Simulation summary

Calculations on BeHg3S4 (P31) with r²SCAN+rVV10 yield a volume per atom of 22 A^3/atom.
With r²SCAN+rVV10, we obtain for Sc2Si5Sb3 (P3m1) (no spin) a volume per atom of 24 A^3/atom.
With PBEsol, we obtain for Mg3Au2Al5 (C2/c) a volume per atom of 18 A^3/atom.
With r²SCAN+rVV10, we obtain for TiPtF7 (C2/c) a volume per atom of 13 A^3/atom.